Computed values

[DFT-PBEsol] tetragonal La₃Au₂ (I4/mmm, #139) (remark: doubtful): lattice constant c = 19.00 Å
[DFT-HSE06] hexagonal La₃CuZrS₇ (P6₃, #173), +2.4% biaxial strain in the (10-10) plane: lattice constant c = 6.830 Å, density = 4.520 g/cm³, mean distance to the nearest neighbour = 2.473 Å, shortest distance from Zr to its first shell of neighbours = 2.394 Å, longest distance from Zr to its first shell of neighbours = 2.487 Å, strain normal to the (10-10) plane = -3.038 %
[DFT-HSE06] MgHg2Zn3Te6 (P3m1), -3.6% biaxial strain in the (10-10) plane: lattice constant c = 21.29 Å, density = 6.271 g/cm³, mean distance to the nearest neighbour = 2.672 Å, shortest distance from Hg to its first shell of neighbours = 2.769 Å, longest distance from Hg to its first shell of neighbours = 2.777 Å, strain normal to the (10-10) plane = 3.352 %
[DFT-r2SCAN] Ga3Al2PSb4 (R3m), -2.4% uniaxial strain along [11-20]: lattice constant c = 52.45 Å, density = 4.795 g/cm³, mean distance to the nearest neighbour = 2.555 Å, shortest distance from Al to its first shell of neighbours = 2.617 Å, longest distance from Al to its first shell of neighbours = 2.671 Å, mean transverse strain = 0.571 %